DFT results

| formula | space group | theory | remark | result |
|---|---|---|---|---|
| dehydroxylated pyrophyllite (Al2Si4O11) | P-1 | r2SCAN+rVV10 | - | phonon cutoff frequency 1253 cm⁻¹; maximum longitudinal phonon frequency at the Gamma point 1253 cm⁻¹; phonon band centre 549 cm⁻¹; Debye temperature θD from the average phonon frequency 1052 K; width of the largest phonon bandgap 17 cm⁻¹; vibrational energy at 0 K 102.0 meV per atom |
| Cr2MoF8 | C2/m | r2SCAN+U | has imaginary modes; may be too low, without LO-TO splitting | phonon cutoff frequency 662 cm⁻¹ |
| AgInSnSe4 | I-4 | r2SCAN+rVV10 | - | phonon cutoff frequency 249 cm⁻¹; maximum longitudinal phonon frequency at the Gamma point 249 cm⁻¹; phonon band centre 130 cm⁻¹; Debye temperature θD from the average phonon frequency 249 K; width of the largest phonon bandgap 19 cm⁻¹; vibrational energy at 0 K 24.1 meV per atom |
| LiIO4 | P21/c | r2SCAN meta-GGA | - | phonon cutoff frequency 905 cm⁻¹; maximum longitudinal phonon frequency at the Gamma point 905 cm⁻¹; phonon band centre 366 cm⁻¹; Debye temperature θD from the average phonon frequency 701 K; width of the largest phonon bandgap 364 cm⁻¹; vibrational energy at 0 K 68.0 meV per atom |